Computed values

Task: estimate the rev-vdW-DF2 result for Ta(NH3) adsorbed on N-terminated ε-TaN(10-11).
Answer: d(Ta_ads–N_surf), shortest 2.02 Å, shortest tantalum-tantalum bond from adsorbate to surface 2.78 Å, d(Ta–N) in the adsorbate 2.27 Å and d(N–H) in the adsorbate 1.03 Å